Simulation summary

| crystal | symmetry | system | method | remark | result |
|---|---|---|---|---|---|
| the sublimation 1/2 Au2(C10H17N2)2(s) → AuC10H17N2(g) (C10H17N2 has SMILES CC1(C)CC2CC(C)(C)[N-]C2=N1) | - | molecular crystal, space group Pbca, 4 formula units per primitive cell | r²SCAN+rVV10//rev-vdW-DF2 | the same calculation in rev-vdW-DF2 missed its lab check on differences between like compounds | static sublimation energy (no vibrations) 370.1 kJ/mol; sublimation enthalpy at 298 K (estimated as the static energy minus 2RT) 365.1 kJ/mol |
| c-CH2CH2CH2CHCH/Mo(110) | - | - | optB88-vdW//rev-vdW-DF2 | the same calculation in rev-vdW-DF2 missed its lab check on binding energies | harmonic free energy of adsorption at 10 Pa (200 °C) -0.44 eV; harmonic free energy of adsorption at 10 Pa (300 °C) -0.16 eV; harmonic free energy of adsorption at 10 Pa (400 °C) 0.12 eV |
| the aqueous half-reaction [RuO2(H2O)4]²⁺ + 2 e⁻ ⇌ [Ru(OH)4(H2O)2] | - | - | ωB97M-V/C-PCM//B3LYP-D4 with no outer waters and a literature proton hydration energy | the same calculation in ωB97M-V/SMD missed its lab check | standard reduction potential vs SHE 2.09 V |
| a-HfO2 with a surface OH coverage of 6.7 per nm² | - | reaction O-[C3H9Si]* + Hf(NMe2)4 → O-Hf(NMe2)3* + [C3H9Si]NMe2 (Hf(NMe2)4 = tetrakis(dimethylamido)hafnium) at a full inhibitor layer of methoxytrimethylsilane (bound by SiMe3(OMe) + H* → SiC3H9* + CH4O; 2.5 per nm²), less one molecule per cell,, 1.19 nm² cell | r²SCAN+rVV10 | one patch of a glass that a learned potential made | reacting Si-N distance at the transition state 1.91 Å; reacting Hf-O distance at the transition state 2.15 Å; reacting Si-O distance at the transition state 2.22 Å; reacting Hf-N distance at the transition state 2.27 Å |
| low quartz (silicon dioxide) | - | Al-Cu pair (Al(Si)–Cu(i)), charge +1, spin 1/2, about C1 symmetry, nucleus: Cu with 3 O at 1.86 to 1.99 Å, part of the defect and with the most spin | DD-PBE0 on HSE06 geometries | transition-metal guests' couplings missed their lab check; the orbital term is left out, and may be large | axial ⁶³Cu hyperfine coupling b (A∥ = a + 2b) -290 MHz |
| InGaZnO4 | P2/m | Tc on Ga's site, with its cations ordered, net spin 2 μB at charge +2 and 3 μB at charge +1 | r²SCAN | from an extrapolated curve; such barriers missed their lab check, and real ones can be far lower | classical capture barrier from the configuration-coordinate curves (electron capture at charge +2) 0.10 eV; Marcus capture barrier (electron capture at charge +2) 0.09 eV; classical capture barrier from the configuration-coordinate curves (hole capture at charge +1) 0.01 eV; Marcus capture barrier (hole capture at charge +1) 0.01 eV |
| amorphous SiBCN (hydrogen content 8 at.%, cell composition Si28B24N54C8H10) | - | reaction Si-C + HF → Si-F + H-C of one molecule with one Si-C bond, at one 1.9 Å bond picked as typical, with the attacked Si bonded to 3 N and 1 C, and the leaving C to 2 B and 2 Si at angles of 99°, 107° and 119° to the bond, in the product | r²SCAN+rVV10 | the glass is a bond-switching model; other bonds change too; the molecule splits at another bond first | Bader charge of the attacked Si 3.13 e; Bader charge of the leaving C -1.98 e; Bader charge of the molecule's F -0.88 e; Bader charge of the transferred H 0.03 e |
| reaction Ir(EtCp)(CO)2(g) + 1/4 O2(g) → Ir(s) + cyclo[C(CHCH3)CHCHCHCH](g) + 2 CO(g) + 1/2 H2O(g) | - | - | ωB97M-V with measured sublimation enthalpies | this method missed its lab check | reaction enthalpy at 298 K 0.67 eV |
| amorphous Si3N4 with 4.3×10¹⁴ cm⁻² NH2 and 4.3×10¹⁴ cm⁻² NH | - | reaction N-H* + Hf(NMe2)4 → N-Hf(NMe2)3* + HNMe2 (Hf(NMe2)4 = tetrakis(dimethylamido)hafnium) at a full inhibitor layer of benzotriazole (bound by benzotriazole + NH2* → C6H4N3* + NH3; 3.4 per nm²), less one molecule per cell,, 1.16 nm² cell | r²SCAN+rVV10 | one patch of a glass that a learned potential made; the slab has a lower form | reacting H-N distance at the transition state (shortest of 4) 1.01 Å; reacting H-N distance at the transition state (longest of 4) 3.64 Å; reacting Hf-N distance at the transition state (shorter of two) 2.16 Å; reacting Hf-N distance at the transition state (longer of two) 2.83 Å |
| TiN(111), with a full layer of O in the places of the next N, after adsorbing 3.2 Cl per nm² | - | 0.93 nm² cell | rev-vdW-DF2//r²SCAN+rVV10 | a rebuilt layer, which a real surface needn't reach | work function 5.95 eV; change in work function from the unmodified surface 0.14 eV |
| the reaction Al(Me-amd)(C2H5)2* → Al(C2H5)2* + Me-amd* on Al-terminated RuAl(100) | - | Me-amd: N,N'-dimethylacetamidinate | rev-vdW-DF2 | - | Al-N distance in the transition state (breaking bond) 2.59 Å; magnitude of the transition state's imaginary frequency (rigid slab) 63 cm-1; net Bader charge on the adsorbate in the transition state -1.61 e; zero-point correction to the forward barrier -0.04 eV |
| gaseous SnCl3(OiPr)⁻ | - | doublet, anion of: trichloro(isopropoxo)tin | ωB97X-D3(BJ) | - | Hirshfeld charge on the Sn atom 0.41 e; least positive Hirshfeld charge on one Cl atom -0.36 e; most positive Hirshfeld charge on one Cl atom -0.31 e; Hirshfeld charge on the isopropoxo ligand -0.38 e; Hirshfeld spin population on the Sn atom 0.45; lowest Hirshfeld spin population on one Cl atom 0.09 |